Simulation summary

monoclinic ZrGe2O6 [C2/c], (11-1) surface, top layer O, then Ge, from the bulk band edges / r2SCAN / EA 3.73 eV
rhombohedral Ti2Ru3As2 [R3m], (10-11) surface, top layer Ti, then Ru, As, Ru, Ti and Ru, from the bulk band edges / HSE06 / EA 2.35 eV
yavapaiite-type BaGe(PO4)2 [C2/m], (11-2) surface, ending in O over O and 2 O, from the bulk band edges / r2SCAN / EA 2.73 eV
orthorhombic Cu2GeTeS2 [Imm2], (110) surface, top layer a half-occupied layer of Te, then Cu, from the bulk band edges / HSE06 / EA 4.68 eV
trigonal BaCa2Se3 [P-3m1], (10-11) surface, top layer a half-occupied layer of Ba, then Se, from the bulk band edges / r²SCAN+rVV10 / EA 2.04 eV
tetragonal Mg2AuAlSe4 [I-42m], (001) surface, top layer a half-occupied layer of Mg, then 2 Se, from the bulk band edges / r²SCAN+rVV10 / EA 4.96 eV
cubic Zn2Ti3O8 [P4_332], (210) surface, top layer O, then Zn and TiO3, from the bulk band edges / HSE06 / EA 4.01 eV
Na2Al2Si3O10·2H2O [Fdd2], (100) surface, ending in half a plane of O over SiOH, half a plane of O and O, from the bulk band edges / r2SCAN / EA 2.11 eV